First-principles data

According to PET-MAD-S 1.6 (machine-learned potential), monoclinic Al4AsPBi2 (Pm) has a V/N of 27 Å³ per atom.